Calculated properties

1. Sc3Cu2Zn in P-3m1, no. 164, neutral oxygen interstitial (O_i), 36-atom supercell: r2SCAN meta-GGA mean density of states in a window of roughly ±0.4 eV centred on EF 0.712 states/eV per atom
2. Ti3NbGe8 in C222, no. 21, neutral germanium antisite on the titanium site (Ge_Ti) (site 1 of 2), 24-atom supercell: r2SCAN meta-GGA mean density of states in a window of roughly ±0.4 eV centred on EF 0.363 states/eV per atom
3. HfZr4TiN6 in P3m1, no. 156, neutral nitrogen vacancy defect (v_N) (site 6 of 6), 36-atom supercell: DFT (PBEsol) mean density of states in a window of roughly ±0.4 eV centred on EF 0.348 states/eV per atom
4. TaWS4 in R3m, P substituting for S (site 4 of 4), 1 in 16: r2SCAN+SOC mean density of states in a window of roughly ±0.4 eV centred on EF 0.310 states/eV per atom
5. Nb6MoSn in Pm-3, no. 200: rev-vdW-DF2 mean density of states in a window of roughly ±0.4 eV centred on EF 0.750 states/eV per atom
6. La12Ag2AuZn6Al3 in C2/m, no. 12: OFR2 mean density of states in a window of roughly ±0.4 eV centred on EF 0.925 states/eV per atom
7. L12 TiPd3: DFT (PBEsol) mean density of states in a window of roughly ±0.4 eV centred on EF 0.843 states/eV per atom
8. Zr3MoRu2Si3 in Cm, neutral Si-on-Ru antisite, 27-atom cell: MVS mean density of states in a window of roughly ±0.4 eV centred on EF 0.369 states/eV per atom
9. 2H-NbS2 in P63/mmc, Pd substituting for Nb, 1 in 8: GFN1-xTB (tight binding) (remark: doubtful: it relaxed to a cell whose proportions differ from the given one's by over 8%) mean density of states in a window of roughly ±0.4 eV centred on EF 0.708 states/eV per atom
10. HfNb2C2 in C2/m, no. 12, substitutional yttrium impurity at the hafnium site (Y_Hf), on 1 of 7 sublattice sites: r2SCAN meta-GGA mean density of states in a window of roughly ±0.4 eV centred on EF 0.333 states/eV per atom
11. ordered Sn0.3125Ge0.6875 in Cm, no. 8, substitutional indium impurity at the tin site (In_Sn) (site 1 of 5), on 1 of 15 sublattice sites: HSE06 hybrid DFT mean density of states in a window of roughly ±0.4 eV centred on EF 0.059 states/eV per atom
12. Sc4Pt2NiZn in R-3m, no. 166, substitutional tantalum impurity at the scandium site (Ta_Sc) (14-fold site), on 1 of 16 sublattice sites: mBEEF mean density of states in a window of roughly ±0.4 eV centred on EF 0.634 states/eV per atom
13. LaMn4Al8 in C2/m, no. 12, substitutional lead impurity at the aluminum site (Pb_Al) (10-fold site), on 1 of 16 sublattice sites: DFT-LDA (remark: not the ground state) mean density of states in a window of roughly ±0.4 eV centred on EF 0.641 states/eV per atom, degree of spin polarisation around EF -40.64 %, total magnetization of the cell 20 μ_B, highest spin moment of any atom 2.842 μ_B
14. Y5Rh2Pd in Fmmm, no. 69, neutral palladium vacancy defect (v_Pd), 32-atom supercell: MVS mean density of states in a window of roughly ±0.4 eV centred on EF 0.813 states/eV per atom
15. Zn2Al7 in P-31m, no. 162, substitutional nickel impurity at the zinc site (Ni_Zn), on 1 of 6 sublattice sites: rMS-RPBEl (remark: doubtful) mean density of states in a window of roughly ±0.4 eV centred on EF 0.348 states/eV per atom
16. BaRh2GaAs in I4mm, no. 107, substitutional bismuth impurity at the arsenic site (Bi_As), on 1 of 5 sublattice sites: r2SCAN meta-GGA mean density of states in a window of roughly ±0.4 eV centred on EF 0.345 states/eV per atom